First-principles data

formula	symmetry	system	functional	remark	result
Nd3TaO7	C2221	(110) surface, ending in O over 2 O, from the bulk band edges	HSE06	4f levels left out	valence band maximum below the vacuum level 6.82 eV
bixbyite indium oxide	Ia-3, No. 206	pair made of a substitutional Sn impurity at the In site and a substitutional Ti impurity at the In site (Sn_In–Ti_In)	HSE06	shallow levels aren't counted	only stable charge state 2 e
Bi10Se3(01-12) surface	R-3m, No. 166	terminated by Se over Bi, Bi, Bi and Bi	r2SCAN+rVV10	-	Δz of surface Se (positive away from the slab center) -0.43 Å
AlTi3C4(100) surface	Pm-3m, No. 221	terminated by Ti2C2 over TiAlC2 and, on the other side, terminated by TiAlC2 over Ti2C2	r2SCAN	-	average surface energy 1.61 J m⁻²; average isotropic surface stress (positive = tensile) 3.9 N/m